Simulation summary

Within PBEsol with ACBN0's U's, AgGaO2 (Pna21) is found to have a ⟨U_p⟩ (ACBN0, most electronegative anion) of 4.4 eV. cubic perovskite SnBaO<sub>3</sub> was studied in PBE with ACBN0's U's, where its ⟨U_p⟩ (ACBN0, most electronegative anion) equals 7.6 eV.